DFT results

Within PBEsol, cluster of 2 Mg atoms on Ru(0001) (most stable configuration found, no reaction with the surface) (remark: the same calculation in r2SCAN+rVV10 missed its lab check) is found to have an energy gain per atom on clustering of isolated adatoms (positive if clustering is favorable) of -0.06 eV, an energy required to detach a single atom from the cluster onto the bare surface as an isolated adatom of -0.12 eV, an excess energy per atom relative to the bulk metal of -0.82 eV and a binding energy per atom relative to free atoms (positive = bound) of 2.54 eV.
the reaction Rh(CH2CHCH2)(CO)2* → Rh(CO)2* + CH2CHCH2* on Si-terminated MnP-type RhSi(011) (axes b < a < c) precovered with 7.6 Cl per nm² (slab cell with a surface area of 1.58 nm²) was studied in harmonic transition-state theory on RPBE//rev-vdW-DF2 (remark: the barrier may be too high, as the path starts above the reactants' lowest state; the layer rearranges into a higher form than its reference, and a lower one may exist; may be too fast, as any rise to the separated fragments isn't counted), where its log10 of the reactive sticking coefficient at 300 °C, neglecting site blocking by the layer equals -28.7.